Calculated properties

Task: estimate the r2SCAN+U result for LaMo2O6 (P21).
Answer: calculated Kane energy at the minimum direct band gap 0.07 eV, calculated absorption onset offset E<sub>onset</sub> − E<sub>g</sub> 0.05 eV, birefringence at 589 nm 0.323 and RI at 589 nm 2.05